compound, symmetry, functional, result
BaBiSbO6, P-31c, r2SCAN+SOC, valence-band spin-splitting energy 0.00 meV; spin-splitting coefficient αVB 0.00 eV Å; CB spin splitting 0.00 meV; conduction-band spin-splitting coefficient α 0.00 eV Å
barium lanthanum iron oxide BaLaFeO4, "Pnma, No. 62", r2SCAN+U, Bader volume averaged over Ba sites 23.1 Å³; Bader volume averaged over La sites 17.4 Å³; Bader volume averaged over Fe sites 9.0 Å³; Bader volume averaged over O sites 13.9 Å³
V3Cr5, P4/mmm, r2SCAN meta-GGA, bulk elastic modulus 116 GPa
intermetallic VRuRh, "P63/mmc, No. 194", r2SCAN meta-GGA, closest V–Rh contact distance 2.42 angstrom; Ru–Ru nearest-neighbor distance 2.65 angstrom
Rb4TlF5, I4, r2SCAN shifted to the HSE06 gap, absorption threshold for vertical transitions at α = 1 μm⁻¹ 5.91 eV; computed absorption threshold measured from the band-gap energy 0.14 eV; absorption threshold for vertical transitions at α = 10 μm⁻¹ 5.91 eV; direct-transition absorption coefficient α(589 nm) 0.00 per μm; theoretical maximum power conversion efficiency of a 0.5 μm thick solar cell from direct absorption 0.0 %
rubidium potassium cadmium hydride RbKCdH4, "Cmcm, No. 63", r2SCAN meta-GGA, effective mass of electrons 0.56 mₑ
intermetallic CoIr3, "C2/m, No. 12", r2SCAN meta-GGA, shear elastic modulus 199 GPa; Young's modulus of elasticity 494 GPa; Poisson's ratio σ 0.24; ρ 19.5 g/cc; K 320 GPa; universal elastic anisotropy index 0.35
intermetallic LaSc4In5, "P4/mmm, No. 123", r2SCAN meta-GGA, cell volume per atom 23.9 Å³/atom